Simulation summary

According to r²SCAN+rVV10, I41/a BaWO4(101) on Pna21 MgSiN2(010) has a work of separation of 0.831 J/m², a shortest distance across of 1.78 Å and an interface dipole of -2.60 eV.

At the r²SCAN+rVV10 level, Fm-3m NdTe(100) on P4/nmm BaHBr(001) (remark: this method failed a lab check: work of separation) shows a work of separation of 0.707 J/m².

According to r²SCAN+rVV10, FeGa₂S₄ in bilayer form (remark: this method failed a lab check: work of separation) has a work of separation of 0.263 J/m².

According to r²SCAN+rVV10, a cubic barium zirconate (110)/cubic barium stannate (110) stack, fit 2 has a work of separation of 3.41 J/m², a shortest distance across of 2.05 Å and an interface dipole of -0.254 eV.

At the r²SCAN+rVV10 level, the TiAl-ended Ti₃AlN (001)–tantalum (110) interface shows a work of separation of 3.58 J/m², a work of adhesion (at most twice the metal's surface energy) of 3.58 J/m², a contact angle of 75.4 degrees and a spacing of 2.35 Å.

At the r²SCAN+rVV10 level, a rhombohedral strontium cyanamide (01-12)/cubic germanium (110) stack, fit 2 shows a work of separation of 0.657 J/m², a shortest distance across of 2.03 Å and an interface dipole of -2.15 eV.

At the r²SCAN+rVV10 level, a triclinic Te₃SeO₈ (001)/α-BiNbO₄ (110) stack shows a work of separation of 0.465 J/m², a shortest distance across of 2.28 Å and an interface dipole of 0.00969 eV.

At the r²SCAN+rVV10 level, F-43m BeSe(110) on Fm-3m Rb2TeCl6(110) shows a work of separation of 0.308 J/m², a shortest distance across of 2.23 Å and an interface dipole of 1.35 eV.

According to r²SCAN+rVV10, the yttrium orthosilicate (001)–thallium (0001) interface (remark: this method failed a lab check: a work of adhesion's change between two substrates) has a work of separation of 0.640 J/m², a work of adhesion (at most twice the metal's surface energy) of 0.635 J/m² and a contact angle of 69.2 degrees.

At the r²SCAN+rVV10 level, P21/c Co2Al9(101) on Fm-3m Cu(110), fit 4 shows a work of separation of 3.21 J/m², a shortest distance across of 2.27 Å and a contact potential of -0.353 eV.

At the r²SCAN+rVV10 level, a tetragonal Ta₂Se (001)/oP₁₀-CrB₄ (101) stack shows a work of separation of 0.611 J/m², a shortest distance across of 2.68 Å and a contact potential of -1.41 eV.

At the r²SCAN+rVV10 level, Pm-3m RbCaF3(100) on P42/mnm MnO2(100) shows a work of separation of 0.795 J/m², a shortest distance across of 1.92 Å and an interface dipole of -1.68 eV.

At the r²SCAN+rVV10 level, the yttrium fluoride (010)–tungsten (110) interface (remark: this method failed a lab check: a work of adhesion's change between two substrates) shows a work of separation of 0.640 J/m², a work of adhesion (at most twice the metal's surface energy) of 0.642 J/m² and a contact angle of 147 degrees.

At the r²SCAN+rVV10 level, a hexagonal titanium (0001)/hexagonal zinc oxide (11-20) stack (remark: this method failed a lab check: work of separation) shows a work of separation of 4.54 J/m².

At the r²SCAN+rVV10 level, a fcc copper (111)/cubic strontium sulfide (100) stack (remark: this method failed a lab check: work of separation) shows a work of separation of 0.928 J/m².

According to r²SCAN+rVV10, R-3m KNdTe2(0001) on P2/c ScTaO4(010) has a work of separation of 0.269 J/m², a shortest distance across of 2.78 Å and an interface dipole of -0.676 eV.

At the r²SCAN+rVV10 level, a rhombohedral strontium cyanamide (01-12)/rhombohedral AgScO₂ (0001) stack shows a work of separation of 1.00 J/m², a shortest distance across of 2.14 Å and an interface dipole of -0.460 eV.

According to r²SCAN+rVV10, TaS₂ in bilayer form (remark: this method failed a lab check: work of separation) has a work of separation of 0.348 J/m².

At the r²SCAN+rVV10 level, P63/mmc Sr(10-11) on P63/mmc PtSn(10-10) shows a work of separation of 1.98 J/m², a shortest distance across of 2.96 Å and a contact potential of -1.94 eV.

At the r²SCAN+rVV10 level, a cubic silicon (100)/rhombohedral Ba₃As₂O₈ (01-12) stack, fit 2 shows a work of separation of 0.920 J/m², a shortest distance across of 1.76 Å and an interface dipole of 2.54 eV.

According to r²SCAN+rVV10, Pnma CaSnO3(010) on Pa-3 SrN2O6(100) has a work of separation of 0.792 J/m², a shortest distance across of 2.24 Å and an interface dipole of -0.760 eV.

According to r²SCAN+rVV10, I4/mmm VNi3(101) on Pnma PtSi(101) has a work of separation of 5.28 J/m², a shortest distance across of 2.16 Å and a contact potential of -0.471 eV.

At the r²SCAN+rVV10 level, a titanium dioxide (110) [P4₂/mnm]/c-BN (110) stack shows a work of separation of 0.377 J/m², a shortest distance across of 1.51 Å and an interface dipole of -0.848 eV.

According to r²SCAN+rVV10, P21/m PbTi3O7(001) on P63/mmc MoSe2(0001) has a work of separation of 0.313 J/m², a shortest distance across of 2.85 Å and an interface dipole of 0.0954 eV.

According to r²SCAN+rVV10, Pnma SrCaGe(100) on R-3c IrF3(10-11) has a work of separation of 4.15 J/m², a shortest distance across of 2.22 Å and an interface dipole of -3.65 eV.

According to r²SCAN+rVV10, an orthorhombic calcium bromide (110)/orthorhombic Gd₃NbO₇ (111) stack has a work of separation of 1.16 J/m², a shortest distance across of 2.17 Å and an interface dipole of 3.68 eV.

According to r²SCAN+rVV10, the anatase-type titanium dioxide (001)–rhodium (111) interface (remark: this method failed a lab check: a work of adhesion's change between two substrates) has a work of separation of 1.54 J/m², a work of adhesion (at most twice the metal's surface energy) of 1.54 J/m² and a contact angle of 115 degrees.

According to r²SCAN+rVV10, a cubic zinc sulfide (110)/rhombohedral KNdS₂ (0001) stack, fit 4 has a work of separation of 0.158 J/m², a shortest distance across of 3.29 Å and an interface dipole of 0.831 eV.

According to r²SCAN+rVV10, a trigonal Ti₆O (10-10)/orthorhombic chromium sulfide bromide (001) stack (remark: this method failed a lab check: work of separation) has a work of separation of 1.19 J/m².

At the r²SCAN+rVV10 level, P63/mmc WSe2(0001) on P-4m2 Ga2AsP(112) [zincblende (110)] shows a work of separation of 0.266 J/m², a shortest distance across of 3.51 Å and an interface dipole of -0.0503 eV.

At the r²SCAN+rVV10 level, a hcp thallium (10-10)/rock-salt lithium fluoride (100) stack (remark: this method failed a lab check: work of separation) shows a work of separation of 0.265 J/m².

According to r²SCAN+rVV10, a cubic manganese sulfide (100)/Ruddlesden-Popper Ba₂ZrS₄ (001) stack has a work of separation of 0.711 J/m², a shortest distance across of 2.46 Å and an interface dipole of 1.58 eV.